[r2SCAN+U+rVV10] CuGeO3 (P21/c), (11-1) surface: surface energy = 1.14 J/m²